Simulation summary

(0001) surface of GaN with three quarters of the topmost gallium atoms capped by NH2 and the remainder by NH3, etch step *Ga + *NH2 + HI(g) → *Ga-I + NH3(g) (HI turning NH2 into NH3), 1.05 nm² cell by r2SCAN+rVV10 (remark: not checked against measurements; a higher saddle may lie on the way; the polar slab has an unscreened field; the saddle covers only a later part of the step; the saddle covers only part of the step; the saddle may be that of another motion) -> reverse barrier height referenced to the adsorbed products 0.78 eV
[Ti(NO3)(H2O)5]²⁺(aq), pentagonal bipyramidal, doublet, ligand bound by 2 O; ligand, in any protonation state: nitrate by B3LYP-D4/C-PCM with no outer waters -> largest harmonic vibrational wave number ν̃ 3813 cm-1
substitutional fluorine impurity (F_O) in amorphous InGaZnO4, at an O site originally bonded to Ga at 1.91 Å, In at 2.14 Å, In at 2.26 Å, In at 2.33 Å by r2SCAN (remark: a learned potential made the glass; not checked against measurements; one site in one model) -> Fermi level, counted upwards from the conduction band minimum, at which the ion takes two electrons and parts into a neutral O vacancy and a distant ion (charge +1) 1.20 eV
tetragonal (P42/nmc) Hf0.5Zr0.5O2:Zn with Zn at a cation-site fraction of 3.12% and compensating V_O at an O-site fraction of 1.56%, clamped to the polar phase's (111) plane at +2% biaxial strain, in its own lowest orientation, one quasi-random Zr16Hf15ZnO63 cell by PBEsol (remark: not checked against measurements; the tetragonal cell is distorted, and is tetragonal only on average) -> ε∞ (mean) 5.27
monoclinic ZrO2 [P21/c], Ti on Zr's site next to interstitial O, charge 0, atom: O with 1 O at 1.48 Å and 3 Zr at 2.12 to 2.71 Å, part of the defect by PBEsol ΔSCF on r2SCAN geometries (remark: such values missed their lab check) -> O 1s core-level shift with respect to the site-averaged pristine bulk value 1.92 eV
hydroxylated m-HfO2(-111) with 2.3 terminal and 2.3 bridging OH per nm², reaction O-H* + ZnCl2 → O-ZnCl* + HCl (first ligand exchange), 1.31 nm² cell by r2SCAN+rVV10 -> length of the newly formed Zn–O bond in the product 1.79 Å
a-In–Ga–Zn–O with cation ratio In:Ga:Zn = 2:1:1, Zn atom (bonded to 4 O and 1 H; to 4 O without the defect; 2.07 Å from the defect) at an O vacancy holding one H (charge -1; as H on metal; the missing O was bonded to 1 Ga and 2 Zn; nearest metals Zn at 1.6 Å, Ga at 1.6 Å, Zn at 2.6 Å, Zn at 2.7 Å and Zn at 3.4 Å) by r2SCAN (remark: such values missed their lab check; a learned potential made the glass; it may ionize in a larger cell; metals trap two of the electrons, and in HSE06 such forms are almost never as stable as charge +1; the sign means little, as η is near 1) -> ⁶⁷Zn quadrupole coupling C_Q (eQV_zz/h) 16.7 MHz, η (EFG) 0.97
h-boron nitride [P6_3/mmc], C on the B site neighboring a N-on-B antisite defect, at the measured lattice, charge -1, C1 symmetry, local vibrational mode: the only one, mainly a stretch of N-C by r2SCAN (remark: the structure may be metastable in r2SCAN; may lie within the host's longitudinal optical band) -> ν_harm 1592 cm-1, harmonic frequency with ¹³C substituted for ¹²C at the defect C atom 1563 cm-1, harmonic wavenumber after ¹⁴N → ¹⁵N isotope substitution at an N site 1.28 Å from the defect C atom 1575 cm-1
solid Tm(C2H12B2N)3(thf) (C2H12B2N has SMILES [BH3-][N+]([BH3-])(C)C), molecular crystal, space group P21/c, 4 formula units per primitive cell by r2SCAN+rVV10//rev-vdW-DF2 (remark: the same calculation in rev-vdW-DF2 missed its lab check on differences between like compounds; melting and decomposition are ignored) -> decimal logarithm of the saturated vapour pressure in Pa at 25 °C -8.4, decimal logarithm of the saturated vapour pressure in Pa at 200 °C 1.2, decimal logarithm of the saturated vapour pressure in Pa at 250 °C 2.8, decimal logarithm of the saturated vapour pressure in Pa at 300 °C 4.1, sublimation temperature at 1 Torr vapor pressure 500 K
a-In–Ga–Zn–O with cation ratio In:Ga:Zn = 5:1:6, O atom (bonded to 2 In and 2 Zn at 1.96 to 2.35 Å), defect-free, quenched sample 5 by HSE06 on r2SCAN geometries (remark: such values missed their lab check; a learned potential made the glass) -> electric quadrupole coupling constant C_Q of the O-17 nucleus 2.64 MHz
vapor-phase protolysis SiH2(N(CH3)2)(NH2) + NH3 → SiH(N(CH3)2)(NH2)2 + H2 by transition-state theory with Eckart tunneling on ωB97M-V//ωB97X-D3(BJ) (remark: this method missed its lab check on rates) -> base-10 logarithm of the high-pressure-limit probability of reaction per collision at 100 °C -23.4, base-10 logarithm of the high-pressure-limit probability of reaction per collision at 200 °C -19.8, base-10 logarithm of the high-pressure-limit probability of reaction per collision at 300 °C -17.3, base-10 logarithm of the high-pressure-limit probability of reaction per collision at 400 °C -15.5
a-In–Ga–Zn–O with cation ratio In:Ga:Zn = 1:4:1, O atom (bonded to 1 In and 2 Ga; 3.70 Å from the defect) at interstitial H (charge -1; as a hydroxyl; nearest metals Ga at 2.5 Å, Ga at 2.6 Å, In at 2.8 Å, Ga at 2.8 Å and Ga at 3.6 Å) by r2SCAN (remark: not checked against measurements; a learned potential made the glass; metals trap two of the electrons, and in HSE06 such forms are almost never as stable as charge +1; without the cell's charged background, about 0.2 eV higher per unit of positive charge; with the core hole its sign may differ) -> O 1s XPS binding energy shift (initial-state approximation) referenced to the mean of all O sites in the defect-free film -0.14 eV, initial-state chemical shift of the O 1s XPS binding energy from the same atom's defect-free value 0.08 eV